| Formula | Symmetry | Case | Functional | Result |
|---|---|---|---|---|
| C11b molybdenum digermanide | - | - | LDA | near-Fermi-level density of states (DOS, window half-width ≈ 0.2 eV) 0.221 states/eV per atom; average vF 4.135 10⁵ m/s; G_VRH 146.6 GPa; modulus of elasticity (Hill average) 347.6 GPa; C11 342.1 GPa; C12 119.9 GPa |
| Mn3N | P6322 | +1.6% biaxial strain in the (10-10) plane | r2SCAN | near-Fermi-level density of states (DOS, window half-width ≈ 0.2 eV) 0.435 states/eV per atom; maximum atom-resolved spin moment 3.228 μB; strain energy per atom 4.717 meV per atom; mean in-plane stress σ∥ (positive = tensile) 4.327 GPa |
| orthorhombic Cu2SnTe3 | #44 | under biaxial strain of +1.5% in the (010) plane, other dimensions fixed | r2SCAN+SOC | near-Fermi-level density of states (DOS, window half-width ≈ 0.2 eV) 0.106 states/eV per atom; strain energy per atom 4.657 meV per atom; mean in-plane stress σ∥ (positive = tensile) 1.654 GPa |
| Mn2RuAuSb2 | P-4m2 | +3% uniaxial strain along [110] | WC | near-Fermi-level density of states (DOS, window half-width ≈ 0.2 eV) 0.507 states/eV per atom; spin polarization near the Fermi level 54.48 %; maximum atom-resolved spin moment 3.607 μB |
| monoclinic ordered W0.6Mo0.4N | #8 | biaxial ε∥ = -0.5%, (001) plane | r2SCAN | near-Fermi-level density of states (DOS, window half-width ≈ 0.2 eV) 0.512 states/eV per atom; strain energy per atom 1.122 meV per atom; mean in-plane stress σ∥ (positive = tensile) -3.336 GPa |
| Mn2CrGeS6 | R3 | +3% uniaxial strain along [0001] | HSE06 | near-Fermi-level density of states (DOS, window half-width ≈ 0.2 eV) 0.160 states/eV per atom; spin polarization near the Fermi level 42.25 %; maximum atom-resolved spin moment 3.821 μB |
| rhombohedral Pt2AuSn4 | #166 | biaxial ε∥ = +2%, (0001) plane | PBEsol | near-Fermi-level density of states (DOS, window half-width ≈ 0.2 eV) 0.331 states/eV per atom; strain energy per atom 9.413 meV per atom; mean in-plane stress σ∥ (positive = tensile) 3.540 GPa |
| cubic BaCaSnBiO6 | #216 | under an applied pressure of 9 GPa | r2SCAN | near-Fermi-level density of states (DOS, window half-width ≈ 0.2 eV) 0.103 states/eV per atom |